First-principles data

Formula  System  Functional  Remark  Result
amorphous HfO2 with 6.7 OH per nm²  reaction C2H5* + H2O → C2H6O + H* at a full inhibitor layer of iodoethane (bound by EtI → C2H5* + I*; 1.7 per nm²), 1.19 nm² cell  r2SCAN+rVV10  this method missed its lab check on layers' densities and losses; one patch of a glass that a learned potential made; other bonds change too  overall energy change of reaction from isolated reactants to isolated products 0.22 eV; desorption energy E_des of the gas-phase product 1.08 eV
TiN(100) (clean surface)  reaction Ru(EtCp)(NC4H4) → Ru(NC4H4)* + EtCp* (Ru(EtCp)(NC4H4) = (ethylcyclopentadienyl)(pyrrolyl)ruthenium), 1.16 nm² cell  RPBE//r2SCAN+rVV10  r2SCAN+rVV10 missed its lab check on barriers; crowded by its periodic images  apparent barrier (transition state vs. separated reactants) 2.29 eV; maximum activation energy from any minimum along the reaction path 2.43 eV